1. trigonal GeSiCSn (P3m1), point defect Bi_Sn, 1 in 9: DFT-PBEsol substitutional energy 1.36 eV